{"formula": "AuInSn", "sg": "F-43m, cubic", "case": "neutral indium on the gold site (In(Au)), 24-atom simulation cell", "xc": "LAK", "remark": "doubtful", "density of electronic states g(E) within roughly 0.4 eV on either side of the Fermi level [states/eV per atom]": 0.322}
{"formula": "W2Ru3Ir3", "sg": "Pm", "case": "Pd substituting for Ir (site 3 of 3), 1 in 12", "xc": "r²SCAN+SOC", "density of electronic states g(E) within roughly 0.4 eV on either side of the Fermi level [states/eV per atom]": 0.503}